First-principles data

When a monoclinic Ba2BiSbO6(010) slab (slab thickness = 6.0 Å) is calculated with r²SCAN, the computed energy gap is 2.77 eV.
When orthorhombic NbFeP (No. 62) is calculated with r²SCAN, the computed energy gap is 0.00 eV.